Computed values

compound & symmetry & case & functional & remark & ΔE$_f$ [eV per atom] & expt. \\
\hline
WO$_2$ & - & freestanding sheet & LDA & doubtful: it includes the strain energy of another functional's geometry & -2.3 & - \\
La$_2$MnCoGe$_2$ & P-4m2 & - & SevenNet-l3i5 (machine-learned potential) & - & -0.6 & - \\
PdPtAs$_4$ & P-1 & superlattice, 1/1 stacking & PBE & doubtful: it includes the strain energy of another functional's geometry & -0.3 & - \\
cubic perovskite BaGeO$_3$ & - & - & PBE & - & -2.0 & - \\
NiPdGeSi & Pm & superlattice, 2/2 stacking & r²SCAN & doubtful: it includes the strain energy of another functional's geometry & -0.4 & - \\
Pb2Sn2TeSSe2 & P4/mmm & 1 + 1 superlattice & r²SCAN+rVV10 & doubtful: it includes the strain energy of another functional's geometry & -0.5 & - \\
TiWO$_4$ & Cmmm & superlattice, 1/1 stacking & PBE & - & -2.4 & - \\
Sb$_3$AlP$_4$ & Pmm2 & - & PBE & - & 0.0 & - \\
NaBiTeSe & P3m1 & 1 + 1 superlattice & PBE & - & -0.5 & - \\
Zr$_4$C$_2$SeS & P-6m2 & superlattice, 1/1 stacking & r²SCAN & - & -1.5 & - \\
YIrAl & Imma & - & SevenNet-0 (machine-learned potential) & - & -0.9 & - \\
Au$_2$AlPbO$_4$ & P-3m1 & superlattice, 1/1 stacking & SevenNet-0 (machine-learned potential) & - & -1.1 & - \\
SiGeC6 & P-4m2 & 2 + 2 superlattice & PBEsol & - & 0.6 & - \\
Hf$_2$Zr$_2$NbVN$_6$ & P3m1 & superlattice, 1/1 stacking & PET-OMat-S (machine-learned potential) & not the ground state & -1.5 & - \\
HfCl$_4$ & P2/c & - & vdW-DF-cx & - & -2.1 & formation enthalpy = -991 kJ/mol \\
TiMoSSe2Te & Pm & 2 + 2 superlattice & rev-vdW-DF2 & - & -0.8 & - \\
Ta$_2$W$_2$GeSi$_7$ & Pm & superlattice, 2/2 stacking & r²SCAN & - & -0.3 & - \\
MgSiS$_3$ & Cc & - & PBEsol & - & -0.9 & - \\
LaYGe$_4$ & P6/mmm & superlattice, 2/2 stacking & r²SCAN & - & -0.6 & - \\
YGaSc$_4$N$_6$ & P2/m & superlattice, 1/1 stacking & MACE-MPA-0 (machine-learned potential) & - & -1.5 & - \\
LaYLuAlO6 & R3 & 1 + 1 superlattice & PBEsol & - & -3.3 & - \\
GdGeSn & I-4m2 & - & MACE-MPA-0 (machine-learned potential) & - & -0.4 & - \\
monoclinic ordered Al$_{0.5}$In$_{0.5}$GaNAs & Pm, monoclinic & 1/1 SL & PBE & - & -0.2 & - \\
A15 Ta$_3$Sb & - & - & LDA & - & -0.1 & - \\